Simulation summary

When Ca₆ZrSe₈ (No. 225) is calculated with PET-OMat-S (machine-learned potential), the volume per atom is 28 Å3/atom.